Calculated properties

compound; symmetry; system; functional; remark; result
OH-covered β-Ga2O3(010) (terminal hydroxyl density 5.8 nm⁻², bridging hydroxyl density 5.8 nm⁻²); -; "Cl atom (in AlCl2; bonded to Al, and to Ga of the surface; accepting an H bond from O) of the adsorbed product of the step O-H* + AlCl3 → O-AlCl2* + HCl, coverage = 0.73/nm2"; HSE06 ΔSCF on r²SCAN+rVV10 geometries; "its lab check passed, but had no case like this; the product may have lower forms"; BE(Cl 2p3/2) relative to E_vac of the surface prior to adsorption (single-line experimental calibration) 204.01 eV
a shorted capacitor of tetragonal (P4mm) KNbO3 (001) between Co-ended CoAl(001) electrodes; -; 16 cation planes thick, ending in NbO2 below and KO above, CsCl-type CoAl strained to fit the film, abrupt single-domain model, polarized toward the top interface, planes counted from the interface that the polarization points away from; r²SCAN+rVV10; not checked against measurements; "N(E_F) in cation plane 7 0.00024 per eV per cation; N(E_F) in cation plane 8 4.5e-06 per eV per cation; N(E_F) in cation plane 9 0.00016 per eV per cation; N(E_F) in cation plane 10 7e-06 per eV per cation; N(E_F) in cation plane 11 0.00077 per eV per cation; N(E_F) in cation plane 12 4.7e-05 per eV per cation"
pristine Ir(111); -; ordered monolayer of the alkyne C6H10 (R-C≡CH → RCC* + ½ H2, R = butyl), grafting density 4.49 molecules/nm², 2 per simulation cell; rev-vdW-DF2; "not checked against measurements; a thicker slab probably binds a little more strongly"; "SAM formation energy per molecule vs the unfunctionalized surface and gas-phase precursor (negative if exothermic) -1.84 eV; grafting energy per unit area from the vapour onto the ungrafted surface (negative = favourable) -8.2 eV/nm²"
anti-aligned CdCl2-on-HfSe2 bilayer under in-plane interlayer translation from the AbC AcB to the AbC BaC registry; -; stacking sequence read from the bottom up, capital letters denote anions, lattice-matched by strain; optB86b-vdW; not checked against measurements; "a-axis lattice constant 3.757 angstrom; change in the electrostatic potential discontinuity, top-side minus bottom-side vacuum -31.3 mV; 2D switchable OOP polarization (half the absolute change in dipole moment per area) 0.138 pC/m"
amorphous ternary oxide containing gallium and zinc in a mole ratio of 2 to 1; -; O atom (neighbours Ga at 1.86 Å (which has 4 O), Ga at 1.87 Å (4 O), Ga at 1.90 Å (5 O)), non-defective cell, melt-quench realization 6, spectrum broadened by 1 eV, photon energies calibrated using the experimental ZnO peak; r²SCAN with half a core hole; "such values missed their lab check; a learned potential made the glass"; "oxygen K-edge XAS onset (0.25 Mb cross-section threshold) 533.27 eV; O K-edge absorption centroid position in the 528–548 eV window 539.27 eV; energy of the 1st of 3 peaks in the oxygen K-edge X-ray absorption spectrum 535.5 eV; energy of the 2nd of 3 peaks in the O K-edge XANES 537.7 eV; energy of the 3rd of 3 absorption maxima at the oxygen K edge 540.4 eV"
titanium-doped ZrO2 in the polar Pca2_1 phase, Ti on 12.5% of cation sites; -; ε = -2% (biaxial), (111) film, Zr28Ti4O64 SQS supercell, uniform P reversal along the tetragonal-mediated path; LDA; "the same calculation in r2SCAN+rVV10 missed its lab check; the tetragonal structure is distorted; real films switch at far lower fields"; "ideal coercive field from the steepest point of the switching energy profile, forward 12.2 MV/cm; ideal coercive field from the steepest point of the switching energy profile, backward 11.2 MV/cm"
HfZrO4; Pc; Mg on Hf's site next to Sr on Hf's site, polar orthorhombic phase, Hf and Zr in alternate (001) planes, charge -1, spin 1/2, about C1 symmetry, nucleus: O with 1 Hf at 2.09 Å, 2 Zr at 2.10 to 2.20 Å and 1 Mg at 2.31 Å, 2.85 Å from the atom with the most spin; r²SCAN on HSE06 geometries; this charge is never the stable one; "¹⁷O quadrupole coupling constant -1.24 MHz; N↑ − N↓ in the atom's Voronoi cell 0.020 electrons"
(2×1)-O phase on Mo(110), with half a monolayer of O in threefold hollow sites; -; one impact of a neutral 35 eV Ar atom, incident along the normal, on a line that passes 0.97 Å from Mo 0.1 Å below the top and 1.70 Å from Mo at the top, slab at 0 K, at the moment of the greatest force on the projectile; RPBE on r²SCAN geometries; "not checked against measurements; one trajectory, not a mean"; potential energy change ΔE_pot from the resting slab and far-off projectile 19.51 eV
NbP; #109; isolated 0.67 nm thick (100) slab, 4 layers of atoms, upper face decorated with ordered nitrogen adatoms at an areal density of 2.6 nm⁻²; RPBE on rescaled r²SCAN geometries; functionals differ widely on its moments; maximum magnetic moment per atomic site 0.00 μ_B
the aqueous cleavage of the Ge-O bond of Ge(OH)3-OGe(OH)3 (a cluster model of GeO2) by H3PO4; -; 2 further explicit waters, etchant at 1 mol/L, associative path; ωB97M-V/SMD//B3LYP-D4; "this method missed its lab check; the change with temperature is unreliable"; "Gibbs energy of activation at 80 °C taken as the largest increase from the reactants or any preceding minimum 47.9 kJ/mol; log10(k_Eyring/s⁻¹) per bond at 80 °C with 1 mol/L etchant 5.8; Gibbs energy of activation at 160 °C taken as the largest increase from the reactants or any preceding minimum 66.8 kJ/mol; log10(k_Eyring/s⁻¹) per bond at 160 °C with 1 mol/L etchant 4.9"
uncoated θ-TaN(0001) whose outermost layer is Ta; -; ordered monolayer of the phosphonic acid C4H11O3P (R-PO(OH)2 → RPO3H* + ½ H2, R = butyl), grafting density 4.48 molecules/nm², 1 per simulation cell; rev-vdW-DF2; "this kind of calculation missed its lab check; such changes were mostly too negative; its size may be too small, as electrons may leak into the layer"; ΔWF upon coating -3.52 eV
Sc/1H-WS2 free-standing monolayer with two adjacent top-face S monovacancies (one Sc atom); -; at its adsorption site for approach from above; r²SCAN+rVV10; -; "Sc Bader charge 1.43 e; atomic moment of scandium by Hirshfeld analysis 0.35 μ_B; net spin moment 1 μ_B; closest Sc–W distance 2.70 angstrom; closest Sc–S distance 2.77 angstrom"
gas-phase ion-pair formation e⁻ + Si(OMe)3(dmp) → Si(OMe)2(dmp)⁺ + OCH3⁻ + e⁻; -; dmp: 3-dimethylaminopropyl; r²SCAN-D4//ωB97X-D3(BJ); not checked against measurements; E_th (thermochemical, 0 K) 7.14 eV
hydrogen interstitial defect in a-In-Ti-O, In/Ti = 5/1; -; site mean; HSE06 + transition-state theory with r²SCAN prefactors; "a learned potential made the glass; not checked against measurements; in r2SCAN it would probably ionise first at some sites"; "log10(rate/s⁻¹) at T = 100 °C, metal-bound H hopping to another metal by the lowest-barrier path, charge -1 3.7; log10(rate/s⁻¹) at T = 250 °C, metal-bound H hopping to another metal by the lowest-barrier path, charge -1 6.4; log10(rate/s⁻¹) at T = 400 °C, metal-bound H hopping to another metal by the lowest-barrier path, charge -1 7.9"
Si2CN4; #41; Al_C; DD-RSH-CAM; "the carriers may be the host's own; a charge may not be stable; this method missed its lab check"; lowest stable charge state -3 e
the gas-phase protolysis Pt(CH3)2(cod) + HN(CH3)2 → Pt(N(CH3)2)(CH3)(cod) + CH4; -; cod: 1,5-cyclooctadiene; ωB97M-V//ωB97X-D3(BJ); this method missed its lab check on activation energies; ΔH‡(298 K) relative to separated reactants on the singlet surface 154.5 kJ/mol